Simulation summary

formula & space group & case & method & remark & defect relaxation volume [Å3] \\
\hline
OsAl & Pm-3m & one Ar atom captured by the Al monovacancy, 7 Al and 4 Os around Ar, with one Os hop giving V_Os + Os_Al & r²SCAN & rough, from a coarse k-mesh & 12.5 \\